DFT results

Compound; Symmetry; Functional; Incompressibility [GPa]
B₃CaLaN₆Th; P-1, triclinic; r²SCAN+rVV10; 138
K₆O₂₄Ru₄Sr₂TeTi₃; R-3m, rhombohedral; r2SCAN; 176